Calculated properties

Ba2MgAg4Ge3 (P-4m2) was studied in r²SCAN (remark: metallic, and in good metals electrons carry most of the heat), where its bulk over shear modulus equals 2.28, its longitudinal sound speed equals 3.66 km/s, its transverse sound speed equals 1.93 km/s, its mean sound speed equals 2.16 km/s, its Debye temperature equals 224 K and its minimum lattice thermal conductivity equals 0.51 W/(m K).

Cs2PbTa6Cl18 (R-3) was studied in r²SCAN, where its bulk over shear modulus equals 1.79, its longitudinal sound speed equals 2.69 km/s, its transverse sound speed equals 1.52 km/s, its mean sound speed equals 1.69 km/s, its Debye temperature equals 171 K and its minimum lattice thermal conductivity equals 0.37 W/(m K).

Within r²SCAN+rVV10, Sr2CaAl2Sb4 (C2/m) is found to have a bulk over shear modulus of 1.88, a longitudinal sound speed of 3.81 km/s, a transverse sound speed of 2.12 km/s, a mean sound speed of 2.37 km/s, a Debye temperature of 226 K and a minimum lattice thermal conductivity of 0.46 W/(m K).

Within r²SCAN, ScNiZn11 (C2/m) (remark: metallic, and in good metals electrons carry most of the heat) is found to have a bulk over shear modulus of 2.06, a longitudinal sound speed of 4.82 km/s, a transverse sound speed of 2.62 km/s, a mean sound speed of 2.92 km/s, a Debye temperature of 358 K and a minimum lattice thermal conductivity of 0.95 W/(m K).

Within r²SCAN, CsGa2P5O16 (Pc) is found to have a bulk over shear modulus of 1.57, a longitudinal sound speed of 5.73 km/s, a transverse sound speed of 3.36 km/s, a mean sound speed of 3.73 km/s, a Debye temperature of 464 K and a minimum lattice thermal conductivity of 1.2 W/(m K).

Within r²SCAN+U, Mn2Fe3W(PO4)6 (R3) is found to have a bulk over shear modulus of 2.48, a longitudinal sound speed of 7.49 km/s, a transverse sound speed of 3.83 km/s, a mean sound speed of 4.29 km/s, a Debye temperature of 551 K and a minimum lattice thermal conductivity of 1.6 W/(m K).

Au2ZnBi (P2_1/m) was studied in r²SCAN (remark: metallic, and in good metals electrons carry most of the heat), where its bulk over shear modulus equals 4.20, its longitudinal sound speed equals 2.95 km/s, its transverse sound speed equals 1.25 km/s, its mean sound speed equals 1.42 km/s, its Debye temperature equals 155 K and its minimum lattice thermal conductivity equals 0.41 W/(m K).

Within r²SCAN, La2AlSn (P2_1/m) (remark: metallic, and in good metals electrons carry most of the heat) is found to have a bulk over shear modulus of 1.62, a longitudinal sound speed of 4.23 km/s, a transverse sound speed of 2.46 km/s, a mean sound speed of 2.73 km/s, a Debye temperature of 258 K and a minimum lattice thermal conductivity of 0.51 W/(m K).

Nb6Mo5Pd (Immm) was studied in r²SCAN (remark: metallic, and in good metals electrons carry most of the heat), where its bulk over shear modulus equals 2.54, its longitudinal sound speed equals 5.93 km/s, its transverse sound speed equals 3.01 km/s, its mean sound speed equals 3.38 km/s, its Debye temperature equals 394 K and its minimum lattice thermal conductivity equals 1.0 W/(m K).

Within r²SCAN, MnAuSb2 (Pm) (remark: metallic, and in good metals electrons carry most of the heat) is found to have a bulk over shear modulus of 3.02, a longitudinal sound speed of 3.33 km/s, a transverse sound speed of 1.59 km/s, a mean sound speed of 1.79 km/s, a Debye temperature of 190 K and a minimum lattice thermal conductivity of 0.46 W/(m K).

Within r²SCAN, Ag7PSe6 argyrodite is found to have a bulk over shear modulus of 3.16, a longitudinal sound speed of 3.03 km/s, a transverse sound speed of 1.43 km/s, a mean sound speed of 1.61 km/s, a Debye temperature of 169 K and a minimum lattice thermal conductivity of 0.41 W/(m K).

Within r²SCAN, Sc4PdAl3 (P4/mmm) (remark: metallic, and in good metals electrons carry most of the heat) is found to have a bulk over shear modulus of 2.03, a longitudinal sound speed of 6.07 km/s, a transverse sound speed of 3.31 km/s, a mean sound speed of 3.69 km/s, a Debye temperature of 413 K and a minimum lattice thermal conductivity of 1.0 W/(m K).